Calculated properties

AgAl in P-6m2, no. 187 was studied in r²SCAN+rVV10, where its magnetization M equals 0.00 μB per atom.

Within r²SCAN+rVV10, Ta5BiO in P4/mmm, no. 123 is found to have a magnetization M of 0.00 μB per atom.

Within r²SCAN+rVV10, TiOSe in I4/m is found to have a magnetization M of 0.00 μB per atom.

Cu2AuVSe4 in P-3m1, no. 164 was studied in r²SCAN (remark: the magnetic order is undecided), where its magnetization M equals 0.21 μB per atom.

delafossite AuAlO2 in R-3m, no. 166 was studied in r²SCAN, where its magnetization M equals 0.00 μB per atom.

Within r²SCAN, B19 MoRh in Pmma is found to have a magnetization M of 0.00 μB per atom.

Within r²SCAN, HfZr2N3 in P-3m1 is found to have a magnetization M of 0.00 μB per atom.

Within r²SCAN+rVV10, Cs2PbMgTe4 in I-42m, no. 121 is found to have a magnetization M of 0.00 μB per atom.

Within PBEsol, Ti4P3S in P-6m2, no. 187 is found to have a magnetization M of 0.00 μB per atom.

CoTiN2 in I-42d, no. 122 was studied in r²SCAN, where its magnetization M equals 0.00 μB per atom.

germanium disulfide in P42/nmc, no. 137 was studied in r²SCAN+rVV10, where its magnetization M equals 0.00 μB per atom.

Sr4Be6AlSi in P-6m2 was studied in r²SCAN+rVV10, where its magnetization M equals 0.00 μB per atom.

Al3BC in P63/mmc, no. 194 was studied in HSE06, where its magnetization M equals 0.00 μB per atom.

TiFe3 in Fm-3m, no. 225 was studied in r²SCAN, where its magnetization M equals 1.35 μB per atom.

Sc4Hf2TaWOs8 in P4/mmm, no. 123 was studied in r²SCAN, where its magnetization M equals 0.00 μB per atom.

Within r²SCAN, tricopper arsenide in P63/mmc, no. 194 is found to have a magnetization M of 0.00 μB per atom.